DFT results

Task: estimate the DFT-HSE06 result for La2Bi2O4TeSe (Pm).
Answer: crystal density 7.292 g/cm³, mean NN distance 2.490 Å, cell length a 7.015 Å, lattice parameter b 4.125 Å, unit cell dimension c 7.952 Å and β (conventional cell) 107.0 deg

Task: estimate the DFT-r2SCAN result for a substitutional Au impurity at the Ni site in Cu3Au-type PtNi$_3$ (1 out of 24).
Answer: cell length a 3.647 Å, average distance from the dopant site to its 12 nearest neighbors 2.651 Å and ΔV/V (per-atom volumes) 1.938 %